| crystal | system | method | remark | result |
|---|---|---|---|---|
| SiH₂Cl₂* dissociation into SiHCl₂* and H* on Si-terminated CoSi₂(111) with 9.0 preadsorbed Cl atoms per nm² | 1.12 nm² cell | optB88-vdW//rev-vdW-DF2 | not checked against measurements; the surface itself rearranges; may include a further rebuilding of the surface | reaction energy (each species adsorbed separately) 1.11 eV |
| surface reaction PH(ads) → H(ads) + P(ads) on Al/Ru-terminated RuAl(110) | - | rev-vdW-DF2 | not checked against measurements | reaction energy (each species adsorbed separately) -0.91 eV |
| splitting of surface-bound CH₃CH₂OH into surface-bound CH₃CHOH and H on the iridium (111) surface already carrying 1.9 ethylcyclopentadienyl ligands per square nanometer | 1.61 nm² cell | optB88-vdW//rev-vdW-DF2 | not checked against measurements | reaction energy (each species adsorbed separately) 0.05 eV |
| the reaction Si2H6* → SiH3SiH2* + H* on Ru(0001) precovered with 11.8 F per nm² | 1.02 nm² cell | rev-vdW-DF2 | not checked against measurements; it may split as it lands; an adsorbed state may be short-lived | reaction energy (each species adsorbed separately) -0.03 eV |
| cyclo[CH(SiI)CHCHCHCH]* → (Cp)* + SiI* on the Mo/Si-terminated tetragonal MoSi₂(110) surface | - | rev-vdW-DF2 | not checked against measurements | reaction energy (each species adsorbed separately) 0.30 eV |
| the reaction AlH2(Cp)* → AlH2* + (Cp)* on Al-terminated NiAl(100) | - | r²SCAN+rVV10//rev-vdW-DF2 | this method puts whole depositions too far uphill; an adsorbate's ring lies on the surface, and has nearly left its metal | reaction energy (each species adsorbed separately) -0.39 eV |
| reaction MoH(Cp)* → Mo(Cp)* + H* on Si-terminated Mo5Si3(110) | - | rev-vdW-DF2 | this method puts whole depositions too far uphill | reaction energy (each species adsorbed separately) -0.08 eV |
| clean In₀.₅Ga₀.₅As(110) surface | etch step (*As)2(*AsBr)GaBr → the surface without it + GaBr(g) (GaBr leaving; once the site has reacted with 1 Br2), 1.46 nm² cell | r²SCAN+rVV10 | not checked against measurements; the alloy is an ordered stand-in | reaction energy (to the separated products) 3.00 eV |
| reaction Al(N(CH3)2)2(iPr-amd)* → Al(N(CH3)2)2* + iPr-amd* on Al/Cu-terminated θ-CuAl2(101) | iPr-amd: N,N'-diisopropylacetamidinate | r²SCAN+rVV10//rev-vdW-DF2 | this method puts whole depositions too far uphill | reaction energy (each species adsorbed separately) 0.01 eV |
| Al(CH₃)₂* + CuI* → Al(CH₃)₂I* + Cu* reaction on η2-phase CuAl(001) (Al/Cu-terminated, b < c < a) | - | rev-vdW-DF2 | this method puts whole depositions too far uphill | reaction energy (each species adsorbed separately) 0.25 eV |
| NH₂/NH-terminated β-Si₃N₄(0001) (6.0 and 6.0 nm⁻², respectively) | etch step (*N)2(*NH)SiF + HF(g) + HF(g) → (*N)2SiF2···*NH2 + HF(g) (HF adding across the Si-N back bond (to *NH), with a second HF as the proton's relay), 1.50 nm² cell | ωB97M-V//r²SCAN+rVV10 | not checked against measurements | reaction energy (from the separated reactants to the separated products) 0.21 eV; reaction energy (from the separated reactants to the adsorbed products, before desorption) -0.48 eV; desorption energy of the gaseous product 0.69 eV |
| reaction AlCpI* → Al(Cp)* + I* on Al-terminated D023-ZrAl3(110) | - | rev-vdW-DF2 | this method puts whole depositions too far uphill | reaction energy (each species adsorbed separately) -0.14 eV |
| reaction ZrCp2Cl2* + SiH3* → ZrCp2Cl* + SiH3Cl* on Si-terminated ZrSi2(021) (axes c < a < b) | - | rev-vdW-DF2 | this method puts whole depositions too far uphill | reaction energy (each species adsorbed separately) 1.20 eV |
| surface step SiH₃Cl* → SiH₂Cl* + H* on the Ni termination of δ-Ni₂Si(100) (cell axes b < a < c) covered beforehand with 2.9 PF₃ per nm² | 1.05 nm² cell | RPBE//rev-vdW-DF2 | not checked against measurements; an adsorbed state may be short-lived; it may split as it lands; the layer rearranges into a higher form than its reference, and a lower one may exist | reaction energy (each species adsorbed separately) -0.14 eV |
| the reaction Hf(N(CH3)2)3(Cp)* → Hf(CH3NCH2)(N(CH3)2)2(Cp)* + H* on Hf/N-terminated HfN(100) | - | RPBE//rev-vdW-DF2 | this method puts whole depositions too far uphill | reaction energy (each species adsorbed separately) -1.12 eV |
| amorphous HfSiO4 | reaction Hf-O + H2S → Hf-SH + H-O of one molecule with one Hf-O bond, at one 2.07 Å bond picked as typical, with the attacked Hf bonded to 6 O, and the leaving O to 1 Si and 2 Hf at angles of 100° and 141° to the bond | r²SCAN+rVV10 | this method missed its lab check on reaction energies; a learned potential made the glass; other bonds change too; the search is unsure in glasses with a metal; the attacked bond doesn't fully break | reaction energy (from the free gas and the empty glass, negative if favourable) 0.78 eV |